First-principles data

compound, symmetry, system, method, remark, result
3C-SiC, F-43m, "Pt on Si's site, charge +2, no free-carrier scattering, 1e20 defects/cm³", HSE06 (partly with r2SCAN force constants) + T-matrix and Boltzmann transport, "the same calculation in r2SCAN missed its lab check on dopants that give free carriers; the defect's scattering is probably a little low; from a small supercell, whose images affect the defect strongly", reduction of the lattice thermal conductivity at 300 K 68 %; added thermal resistivity at 300 K 4.0 m K/kW
the reaction CH3NH2* → CH2NH2* + H* on Ru(10-11), -, -, r2SCAN+rVV10//rev-vdW-DF2, the same calculation in rev-vdW-DF2 missed its lab check, activation barrier from the adsorbed reactant 0.58 eV; energy of the transition state relative to the gas-phase reactant -0.98 eV
otherwise clean Ge(001)-2×1 with one As atom as the first atom's dimer partner, -, "reaction Cl* + H* → HCl(g) (recombinative desorption) at neighbouring atoms of two dimers in one row (Ge-Cl and Ge-H), periodic surface cell, 2.56 nm²", HSE06-D3(BJ)//r2SCAN+rVV10, not checked against measurements, reaction energy (to the separated products) 2.01 eV
a-Al2O3 with a surface OH coverage of 7.2 per nm², -, "MoO2Br2 adsorbed on a full inhibitor layer of aniline (bound by aniline + OH* → C6H6N* + H2O; 4.5 per nm²), less one molecule per cell,, simulation cell cross-section 1.11 nm²", transition-state theory on HSE06-D3(BJ)//r2SCAN+rVV10, not checked against measurements; one patch of a glass that a learned potential made; the slab has a lower form; with estimated vibrations, Arrhenius activation energy of molecular desorption (400 °C) 0.91 eV; log10 of the rate constant of molecular desorption in s⁻¹ (250 °C) 9.2; log10 of the rate constant of molecular desorption in s⁻¹ (400 °C) 11.2; log10 of the rate constant of molecular desorption in s⁻¹ (550 °C) 12.4
Cu, Fm-3m, "substitutional Mo-Cl pair (both on Cu sites), 108-site supercell, 3.96 Å apart, on lattice sites 3.57 Å apart, sharing no host neighbours", DFT-r2SCAN, -, shortest Cl-Cu distance 2.41 Å; displacement of Cl off the lattice site 0.35 Å
dissociative attachment process e + WCl(OH) → Cl⁻ + W(OH) in the gas phase, -, -, ωB97M-V//ωB97X-D3(BJ), not checked against measurements; a ground state's spin is unsure, thermochemical threshold energy at 0 K 1.33 eV
amorphous Si3N4 with 4.3 NH2 and 4.3 NH per nm², -, "reaction N-H* + HfCl4 → N-HfCl3* + HCl at a full inhibitor layer of 1,2-ethanedithiol (bound by ethanedithiol + NH2* → C2H5S2* + NH3; 3.4 per nm²), less one molecule per cell,, 1.16 nm² cell", HSE06-D3(BJ)//r2SCAN+rVV10, not checked against measurements; a lower path may exist; an unconfirmed saddle; its edge-sharing tetrahedra may be unusually reactive; one patch of a glass that a learned potential made; the reference layer relaxed to a lower form; the slab has a lower form, "transition-state energy (relative to the separated reactants) 0.18 eV; activation barrier (from the adsorbed state) 1.73 eV; shift of the transition-state energy by the inhibitor (inhibited less uninhibited surface, each at its best site) 1.68 eV"
"aqueous Y(OH)F(H2O)-OY(OH)2(H2O) + HF2⁻ reaction (Y–O cleavage, Y2O3 cluster model)", -, "pathway with the entering group first bound to the metal, at 1 M etchant with 3 more explicit waters", ωB97M-V/SMD//B3LYP-D4, "this method missed its lab check; rough, as its top isn't a saddle; the metal has fewer neighbors than in many solids, so may react far more easily than its film; the metal may hold too few waters; ωB97M-V's barriers on metals are below measured ones; forms with a further bridge, which can be much lower, were left out", "Gibbs energy barrier at 25 °C (largest rise from the reactants or any minimum reached first) 45.9 kJ/mol; log10 of the Eyring rate per bond in s⁻¹ (25 °C, 1 mol/L of etchant) 4.7"
oxygen vacancy (V_O) in amorphous indium zinc oxide with In:Zn = 1:1, -, -, DD-PBE0 + transition-state theory with r2SCAN prefactors, a learned potential made the glass; not checked against measurements, "standard deviation over samples of the activation energy of the defect's diffusivity (charge +2, 100 to 400 °C) 0.19 eV"
SiH3F* → SiH2F* + H* on Mo(321), -, -, rev-vdW-DF2, this method missed its lab check; it probably has a faster way to split, activation barrier from the adsorbed reactant 0.00 eV; energy of the transition state relative to the gas-phase reactant -2.30 eV
gaseous Pt(thd)2, -, "thd: 2,2,6,6-tetramethyl-3,5-heptanedionato", ωB97M-V//PBE0-D3(BJ), -, ground-state spin multiplicity 1
1L-SnS2 on polar 1L-CuInP2Se6, -, "cells: √3×√3 on 1×1, rotation: 30°, strained to fit: polar layer, its dipole: away from SnS2, its contact side: without Cu", HSE06 on r2SCAN+rVV10 geometries, not checked against measurements, calculated band gap 1.4 eV
"slab model of the antipolar orthorhombic Pbca ZrO2 (010) surface (free-standing, 4 cation layers)", -, "indices in the a, b, c = 10.1, 5.3, 5.1 Å setting, adsorbate-free", LDA on r2SCAN+rVV10 geometries, not checked against measurements, surface energy (mean of both faces) 1.8 J/m2; energy relative to the bulk monoclinic (P21/c) phase 730.7 meV per cation; energy of the crystal that it was cut from relative to the bulk monoclinic (P21/c) phase 26.4 meV per cation; magnitude of the difference between its faces' vacuum levels 0.00 eV
B-Nb2O5, -, "arsenic interstitial defect, chemical potentials referenced to the elemental phases", r2SCAN with HSE06 band edges, a lower state may be missing; an unsure finite-size correction; not checked against measurements, formation energy with Fermi level in mid gap -1.76 eV; most stable charge with Fermi level in mid gap 5 e
a-InGaZnO (In:Ga:Zn = 4:2:3), -, "14 O atoms (those within 4 Å of the defect) at an O vacancy (charge 0; the missing O was bonded to 2 In and 1 Ga; nearest metals Ga at 1.6 Å, In at 1.8 Å, In at 1.9 Å, In at 3.1 Å and Ga at 3.3 Å)", DFT-r2SCAN, not checked against measurements; a learned potential made the glass, mean initial-state O 1s binding-energy shift (relative to the same atoms without the defect) 0.02 eV
Ni4La3Si4, Immm, "r2SCAN-relaxed structure, a < b < c", DFT-HSE06, -, ballistic conductance per area (across the (111) plane) 0.502 ×10¹⁵ S/m²
dissociative electron attachment to gas-phase AcOH forming CH3⁻ and HOCO, -, parent molecule: acetic acid, B2GP-PLYP-D3(BJ)//ωB97X-D3(BJ), not checked against measurements, thermochemical threshold energy at 0 K 4.01 eV
gas-phase reaction AlH2Cp → AlH + CpH, -, -, PBE0-D3(BJ), the same calculation in ωB97M-V missed its lab check, reaction enthalpy at 298 K 211.4 kJ/mol; reaction entropy at 298 K and 1 bar 132 J/(mol K)
α-cristobalite SiO2(101) with a single-silanol density of 4.9 nm⁻², -, "loss peak (mostly the O-H stretch of OH bonded to Hf; the higher in wavenumber of 2 such) in the infrared difference spectrum (after less before, reacting groups only, field normal to the surface, 20 cm-1 line width) of the step Hf-O-H* + ZrCl4 → Hf-O-ZrCl3* + HCl (earlier: HfCl4 binds at O-H and loses Cl as HCl, then H2O replaces the grafted group's Cl with OH, releasing HCl (three times)), supercell cross-section 1.6 nm²", r2SCAN+rVV10, such values missed their lab check in r2SCAN+rVV10; the product may have lower forms, harmonic wavenumber 3928 cm-1
fluorinated monoclinic HfO2(-111) surface at a F coverage of 18.3 nm⁻², -, "top Hf atom (originally bonded to already come out onto the surface, 6.3 Å from its site, and has 6 F) carrying 2 CH3COO (the surface has 2 F fewer), with surface reconstruction, 1.31 nm² surface cell", r2SCAN+rVV10, "crowded by its periodic images; the surface has many rebuilt forms, and lower ones may exist; the surface is metastable, as it has a lower form", Bader charge of the Hf atom 2.84 e; total Bader charge of the ligands -1.27 e; outward displacement of the Hf atom 0.05 Å; length of the Hf atom's shortest bond to the surface 2.18 Å; number of the Hf atom's remaining bonds to the surface 2
the gas-phase reaction WF4 + SiH4 → WHF3 + SiH3F, -, -, transition-state theory on ωB97M(2)//PBE0-D3(BJ), not checked against measurements; the products need a change of spin; oxidative addition wasn't searched, log10 of the rate per molecule in s⁻¹ under 100 Pa of the co-reactant (200 °C) -3.9; log10 of the rate per molecule in s⁻¹ under 100 Pa of the co-reactant (300 °C) -2.7; log10 of the rate per molecule in s⁻¹ under 100 Pa of the co-reactant (400 °C) -1.9
"clean Si(001)-2×1, with one Sb atom in the nearest like top site that isn't bonded to the site", -, "reaction BH3(g) → BH2* + H* (dissociative adsorption) at the two atoms of one dimer (bare Si and bare Si), 2.36 nm² cell", r2SCAN+rVV10, -, length of the new B-Si bond in the product 1.94 Å; length of the new H-Si bond in the product 1.50 Å
"SiMe3(NMe2) adsorbed on Si(100)-(2×1), with one H on each dimer atom", -, associative (non-dissociative) adsorption at 0.85 nm⁻², RPA+rSE@PBEsol//r2SCAN+rVV10, not checked against measurements, adsorption energy (negative if bound) -0.43 eV
Nb in place of one Ti atom 1.0 Å below the Si-terminated C54-TiSi2(111) surface, -, axes a < b < c, rev-vdW-DF2, the clean surface is partly reconstructed, height of Nb above the clean surface's top atoms -0.99 Å; displacement of Nb from the lattice site 0.03 Å; distance from Nb to the nearest Si 2.52 Å; Bader charge of Nb 0.71 e; largest displacement of a host atom 0.06 Å
In2O3 with an amorphous structure, -, "O atom (bonded to 3 In; 3.34 Å from the defect) at an O vacancy (charge +2; the missing O was bonded to 3 In; nearest metals In at 2.1 Å, In at 2.5 Å, In at 3.3 Å, In at 3.4 Å and In at 3.5 Å)", HSE06 on r2SCAN geometries, such values missed their lab check; a learned potential made the glass; includes a lasting rearrangement of the glass, quadrupole coupling C_Q of ¹⁷O 4.49 MHz
gas-phase ligand exchange MoH2Cp2 + Al(CH3)3 → MoH2(CH3)Cp + Al(CH3)2Cp, -, -, r2SCAN-D4 on a saddle from the learned potential OrbMol-v2, not checked against measurements; DFT didn't confirm this saddle, "transition-state electronic energy relative to the separated reactants (singlet path, step 1 of 2) 197.1 kJ/mol"
polar orthorhombic ZrO2 (space group 29) with cation-site Al at 6.25% and compensating O vacancies on 1.56% of the O sublattice, -, "(111) thin film, in-plane biaxial strain +1%, one Zr30Al2O63 quasirandom supercell, homogeneous ferroelectric switching along the polar/spacer layer-exchange path", r2SCAN+rVV10, -, mean travel of the anions relative to the cations 0.399 Å; effective charge of an anion over its travel -1.97 e
hexagonal close-packed Ti, -, "vacancy-rhenium pair (V_Ti–Re_Ti), at the lowest point of the migration energy curve", RPBE, a rival form or path lies close; the same calculation in PBEsol missed its lab check, lowest principal value of the elastic dipole (positive if it expands the crystal) -15.0 eV; middle principal value of the elastic dipole (positive if it expands the crystal) -10.6 eV; highest principal value of the elastic dipole (positive if it expands the crystal) 2.3 eV
"Cl atom transfer from adsorbed SiH2Cl to the Si-terminated CoSi2(111) surface, leaving SiH2*", -, -, RPBE//rev-vdW-DF2, -, activation barrier from the adsorbed reactant 0.31 eV
(2×1) phase of H-covered Si(001), -, "reaction SnCl4(g) + H* → SnCl3* + HCl(g) (exchange with a surface group; the two bonds swap partners) at a surface Ge atom next to Ge, periodic surface cell, 2.36 nm²", r2SCAN+rVV10, other bonds change too, length of the new Sn-Ge bond in the product 2.61 Å
substrate-free film of 2 cation layers cut parallel to (110) from crystalline TiO2 of the α-PbO2 structure type (Pbcn), -, "indices in the a, b, c = 4.5, 5.5, 4.9 Å setting, adsorbate-free", PBEsol on r2SCAN+rVV10 geometries, not checked against measurements, surface energy (mean of both faces) 0.9 J/m2; magnitude of the difference between its faces' vacuum levels 0.00 eV
isolated C adatom on Ta(110), -, -, r2SCAN+rVV10, -, distance to the nearest Ta atom (at its lowest site) 2.06 Å; height above the clean surface's outermost atom (at its lowest site) 0.32 Å; Bader charge (at its lowest site) -1.86 e; magnitude of its Hirshfeld spin moment (at its lowest site) 0.00 μB